| formula | system | functional | remark | result |
|---|---|---|---|---|
| amorphous InGaZnO$_{4}$ cooled from the melt at 270 K/ps | Ga atom (bonded to 5 O; to 4 O without the defect; 2.56 Å from the defect) at interstitial H (charge -1; as a hydroxyl; nearest metals Ga at 2.5 Å, Ga at 2.6 Å, Zn at 2.6 Å, Ga at 2.8 Å and Zn at 2.9 Å) | r²SCAN | such values missed their lab check; a learned potential made the glass; it may ionize in a larger cell; metals trap two of the electrons, and in HSE06 such forms are almost never as stable as charge +1 | ⁷¹Ga C_Q 26.3 MHz; quadrupole asymmetry parameter η 0.51 |
| amorphous In-Ga-Zn-O (In:Ga:Zn = 1:4:1) | Ga atom (bonded to 4 O; 3.07 Å from the defect) at an O vacancy (charge +2; the missing O was bonded to 1 In and 2 Ga; nearest metals Ga at 2.6 Å, In at 2.7 Å, Ga at 3.1 Å, Ga at 3.3 Å and Zn at 3.4 Å) | HSE06 on r2SCAN geometries | such values missed their lab check; a learned potential made the glass; includes a lasting rearrangement of the glass | ⁷¹Ga C_Q 12.5 MHz |
| amorphous In-Ga-Zn-O (In:Ga:Zn = 2:3:1) | Ga atom (bonded to 4 O; 3.04 Å from the defect) at interstitial H (charge -1; as H on metal; nearest metals Ga at 1.8 Å, In at 2.0 Å, Ga at 2.8 Å, Ga at 3.0 Å and Ga at 3.2 Å) | HSE06 on r2SCAN geometries | such values missed their lab check; a learned potential made the glass; usually not the lowest form at this charge | ⁷¹Ga C_Q -14.2 MHz |
| amorphous Ga$_{2}$O$_{3}$ (a-Ga$_{2}$O$_{3}$) | Ga atom (bonded to 5 O; 2.37 Å from the defect) at an O vacancy (charge +2; the missing O was bonded to 3 Ga; nearest metals Ga at 1.8 Å, Ga at 2.2 Å, Ga at 2.4 Å, Ga at 2.4 Å and Ga at 3.2 Å) | r²SCAN | such values missed their lab check; a learned potential made the glass; includes a lasting rearrangement of the glass | ⁷¹Ga C_Q 23.4 MHz; quadrupole asymmetry parameter η 0.24 |
| amorphous In-Ga-Zn-O (In:Ga:Zn = 4:2:3) | Ga atom (with a share of the trapped electrons; neighbours O at 1.86, 1.89 and 1.90 Å; nearest metal In at 2.69 Å; 1.5 Å from the defect) at an O vacancy (charge 0; the missing O was bonded to 1 In, 1 Ga and 1 Zn; nearest metals Ga at 1.5 Å, In at 1.7 Å, Zn at 2.3 Å, In at 3.2 Å and Zn at 3.4 Å) | HSE06 on r2SCAN geometries | such values missed their lab check; a learned potential made the glass; the sign means little, as η is near 1 | ⁷¹Ga C_Q 12.8 MHz; quadrupole asymmetry parameter η 0.98 |
| amorphous In-Ga-Zn-O (In:Ga:Zn = 1:3:2) | Ga atom (bonded to 5 O at 1.83 to 2.08 Å), quenched sample no. 3, free of defects | LAK on r2SCAN geometries | such values missed their lab check; a learned potential made the glass | ⁷¹Ga C_Q -24.8 MHz |
| amorphous In-Ga-Zn-O (In:Ga:Zn = 3:1:1) | Ga atom (bonded to 4 O; 1.92 Å from the defect) at an O vacancy (charge +2; the missing O was bonded to 2 In and 1 Ga; nearest metals Ga at 1.9 Å, In at 2.2 Å, In at 2.2 Å, In at 3.4 Å and In at 3.8 Å) | LAK on r2SCAN geometries | such values missed their lab check; a learned potential made the glass; includes a lasting rearrangement of the glass; the sign means little, as η is near 1 | ⁷¹Ga C_Q 16.8 MHz |
| amorphous In-Ga oxide (In:Ga = 2:1) | Ga atom (bonded to 6 O; 3.77 Å from the defect) at interstitial H (charge -1; as a hydroxyl; nearest metals Ga at 2.3 Å, In at 2.6 Å, Ga at 2.7 Å, In at 3.0 Å and Ga at 3.5 Å) | HSE06 on r2SCAN geometries | such values missed their lab check; a learned potential made the glass; it may ionize in a larger cell; metals trap two of the electrons, and in HSE06 such forms are almost never as stable as charge +1; includes a lasting rearrangement of the glass | ⁷¹Ga C_Q 9.7 MHz |
| amorphous ternary oxide containing indium and gallium in a mole ratio of 3 to 1 | Ga atom (bonded to 5 O at 1.91 to 2.14 Å), quenched sample no. 4, free of defects | r2SCAN with semicore states | such values missed their lab check; a learned potential made the glass | ⁷¹Ga C_Q 25.4 MHz |
| amorphous In-Ga-Zn oxide (In:Ga:Zn = 2:2:1) | Ga atom (bonded to 4 O at 1.84 to 1.86 Å), defect-free, quenched sample 8 | r²SCAN | such values missed their lab check; a learned potential made the glass | ⁷¹Ga C_Q 13.6 MHz; quadrupole asymmetry parameter η 0.27 |
| amorphous ternary oxide containing gallium and zinc in a mole ratio of 5 to 1 | Ga atom (bonded to 4 O; 3.43 Å from the defect) at an O vacancy holding one H (charge +1; as H on metal; the missing O was bonded to 3 Ga; nearest metals Ga at 1.8 Å, Ga at 2.2 Å, Ga at 2.4 Å, Ga at 3.3 Å and Ga at 3.5 Å) | r²SCAN | such values missed their lab check; a learned potential made the glass | ⁷¹Ga C_Q 20.9 MHz; quadrupole asymmetry parameter η 0.23 |
| amorphous ternary oxide containing indium and gallium in a mole ratio of 1 to 2 | Ga atom (neighbours O at 1.81, 1.83 and 1.88 Å; H at 1.66 Å; nearest metal Ga at 3.04 Å; 1.66 Å from the defect) at an O vacancy holding one H (charge +1; as H on metal; the missing O was bonded to 2 In and 1 Ga; nearest metals Ga at 1.9 Å, In at 2.2 Å, In at 2.4 Å, Ga at 3.0 Å and Ga at 3.4 Å) | r²SCAN | such values missed their lab check; a learned potential made the glass | ⁷¹Ga C_Q 20.3 MHz; quadrupole asymmetry parameter η 0.49 |
| amorphous ternary oxide containing gallium and zinc in a mole ratio of 2 to 1 | Ga atom (bonded to 4 O; 3.96 Å from the defect) at interstitial H (charge +1; as a hydroxyl; nearest metals Ga at 2.4 Å, Zn at 2.5 Å, Ga at 2.7 Å, Ga at 2.8 Å and Zn at 2.8 Å) | HSE06 on r2SCAN geometries | such values missed their lab check; a learned potential made the glass | ⁷¹Ga C_Q -8.7 MHz |
| amorphous In-Ga-Zn-O (In:Ga:Zn = 3:2:1) | Ga atom (bonded to 4 O; 3.37 Å from the defect) at an O vacancy (charge +2; the missing O was bonded to 2 In and 1 Zn; nearest metals In at 2.3 Å, In at 2.6 Å, Zn at 2.8 Å, Ga at 2.9 Å and Ga at 3.4 Å) | HSE06 on r2SCAN geometries | such values missed their lab check; a learned potential made the glass; the sign means little, as η is near 1 | ⁷¹Ga C_Q 8.8 MHz |
| amorphous In-Ga-Zn-O (In:Ga:Zn = 2:1:1) | Ga atom (bonded to 4 O; 3.07 Å from the defect) at interstitial H (charge -1; as a hydroxyl; nearest metals Ga at 2.4 Å, Zn at 2.5 Å, In at 2.6 Å, Zn at 2.7 Å and Ga at 3.1 Å) | LAK on r2SCAN geometries | such values missed their lab check; a learned potential made the glass; metals trap two of the electrons, and in HSE06 such forms are almost never as stable as charge +1; includes a lasting rearrangement of the glass | ⁷¹Ga C_Q 17.4 MHz |
| amorphous ternary oxide containing gallium and zinc in a mole ratio of 1 to 1 | Ga atom (bonded to 4 O; 3.92 Å from the defect) at an O vacancy (charge +2; the missing O was bonded to 1 Ga and 2 Zn; nearest metals Ga at 1.8 Å, Zn at 2.1 Å, Zn at 2.2 Å, Ga at 3.2 Å and Zn at 3.5 Å) | r²SCAN | such values missed their lab check; a learned potential made the glass | ⁷¹Ga C_Q 14.8 MHz; quadrupole asymmetry parameter η 0.70 |
| amorphous ternary oxide containing indium and gallium in a mole ratio of 1 to 5 | Ga atom (bonded to 4 O; 3.65 Å from the defect) at an O vacancy (charge +2; the missing O was bonded to 3 Ga; nearest metals Ga at 2.1 Å, Ga at 2.6 Å, Ga at 2.7 Å, Ga at 3.1 Å and Ga at 3.4 Å) | LAK on r2SCAN geometries | such values missed their lab check; a learned potential made the glass; includes a lasting rearrangement of the glass | ⁷¹Ga C_Q -12.2 MHz |
| amorphous In-Ga-Zn-O (In:Ga:Zn = 1:2:1) | Ga atom (bonded to 5 O; 2.57 Å from the defect) at interstitial H (charge -1; as a hydroxyl; nearest metals Ga at 2.5 Å, Ga at 2.6 Å, Ga at 2.6 Å, Ga at 2.6 Å and In at 2.6 Å) | LAK on r2SCAN geometries | such values missed their lab check; a learned potential made the glass; metals trap two of the electrons, and in HSE06 such forms are almost never as stable as charge +1 | ⁷¹Ga C_Q -22.9 MHz |
| amorphous In-Ga-Zn-O (In:Ga:Zn = 1:1:4) | Ga atom (bonded to 4 O; 3.42 Å from the defect) at an O vacancy (charge +2; the missing O was bonded to 1 In and 3 Zn; nearest metals Zn at 2.4 Å, Zn at 2.4 Å, Zn at 2.4 Å, In at 2.6 Å and Zn at 3.1 Å) | LAK on r2SCAN geometries | such values missed their lab check; a learned potential made the glass; includes a lasting rearrangement of the glass | ⁷¹Ga C_Q 15.7 MHz |